Simulation summary

NbS2, 2D sheet; PBEsol; average DOS within approximately ±0.2 eV of the Fermi level 0.839 states/eV per atom